Computed values

scalar-relativistic PBE0 predicts that an isolated neutral H–As atom pair (lowest electronic state found, relative to the separate atoms) (remark: not checked against measurements) has a pair potential V(r) at r = 0.05 Å of 6443.1 eV, a pair potential V(r) at r = 0.07 Å of 4043.2 eV, a pair potential V(r) at r = 0.1 Å of 2376.3 eV, a pair potential V(r) at r = 0.125 Å of 1662.7 eV, a pair potential V(r) at r = 0.15 Å of 1215.4 eV and a pair potential V(r) at r = 0.2 Å of 699.6 eV.
scalar-relativistic LDA predicts that an isolated neutral In–Ta atom pair (lowest electronic state found, relative to the separate atoms) (remark: not checked against measurements) has a pair potential V(r) at r = 0.9 Å of 422.2 eV and a pair potential V(r) at r = 1 Å of 264.0 eV.
scalar-relativistic CCSD(T) predicts that an isolated neutral N–Os atom pair (lowest electronic state found, relative to the separate atoms) (remark: not checked against measurements; lacks spin-orbit coupling, which matters here) has a pair potential V(r) at r = 1.4 Å of -3.336 eV and a pair potential V(r) at r = 1.5 Å of -5.125 eV.
scalar-relativistic PBE0 predicts that an isolated neutral Na–Zr atom pair (lowest electronic state found, relative to the separate atoms) (remark: not checked against measurements) has a pair potential V(r) at r = 1.1 Å of 57.04 eV, a pair potential V(r) at r = 1.2 Å of 39.33 eV, a pair potential V(r) at r = 1.3 Å of 26.89 eV, a pair potential V(r) at r = 1.4 Å of 18.29 eV, a pair potential V(r) at r = 1.5 Å of 12.36 eV and a pair potential V(r) at r = 1.6 Å of 8.419 eV.
scalar-relativistic ωB97M-V predicts that an isolated neutral F–In atom pair (lowest electronic state found, relative to the separate atoms) (remark: not checked against measurements) has a pair potential V(r) at r = 1.1 Å of 42.86 eV, a pair potential V(r) at r = 1.2 Å of 23.95 eV, a pair potential V(r) at r = 1.3 Å of 11.94 eV, a pair potential V(r) at r = 1.4 Å of 4.470 eV, a pair potential V(r) at r = 1.5 Å of -0.074 eV and a pair potential V(r) at r = 1.6 Å of -2.771 eV.
scalar-relativistic PBE0 predicts that an isolated pair of neutral H and Ni atoms (lowest electronic state found, relative to the separate atoms) (remark: not checked against measurements) has a pair potential V(r) at r = 0.25 Å of 396.5 eV, a pair potential V(r) at r = 0.3 Å of 255.5 eV, a pair potential V(r) at r = 0.35 Å of 169.4 eV, a pair potential V(r) at r = 0.4 Å of 115.3 eV, a pair potential V(r) at r = 0.45 Å of 80.32 eV and a pair potential V(r) at r = 0.5 Å of 57.09 eV.
scalar-relativistic r²SCAN gives an isolated pair of neutral Ga and Pd atoms (lowest electronic state found, relative to the separate atoms) (remark: not checked against measurements) a pair potential V(r) at r = 1.3 Å of 35.98 eV, a pair potential V(r) at r = 1.4 Å of 21.11 eV, a pair potential V(r) at r = 1.5 Å of 11.74 eV, a pair potential V(r) at r = 1.6 Å of 5.831 eV, a pair potential V(r) at r = 1.8 Å of -0.184 eV and a pair potential V(r) at r = 2 Å of -2.358 eV.
scalar-relativistic Hartree-Fock predicts that an isolated neutral V–Ir atom pair (lowest electronic state found, relative to the separate atoms) (remark: not checked against measurements; lacks spin-orbit coupling, which matters here) has a pair potential V(r) at r = 1 Å of 138.8 eV, a pair potential V(r) at r = 1.1 Å of 84.78 eV, a pair potential V(r) at r = 1.2 Å of 51.64 eV, a pair potential V(r) at r = 1.3 Å of 31.39 eV, a pair potential V(r) at r = 1.4 Å of 19.33 eV and a pair potential V(r) at r = 1.5 Å of 12.21 eV.